Formula, Space group, Method, Result
AlMo4Sn, I422, GGA-PBEsol, theoretical energy gap 0.00 eV
CTeV2, P6_3/mmc, MS-PBEl, V/N 13.8 Å^3/atom